clean Si0.5Ge0.5(100)-p(2×2) with buckled dimers, B atom (in BF2; bonded to 2 F, and to Ge of the surface) of reacted BF3 (split into BF2 (on Ge) and F (on Si)), coverage 0.82 × 10¹⁴ cm⁻² / r2SCAN ΔSCF on r2SCAN+rVV10 geometries (remark: not checked against measurements; one random arrangement of the alloy; other products may be lower) / initial-state part of the B 1s shift (relative to B bonded to 3 F in gaseous BF3): -1.04 eV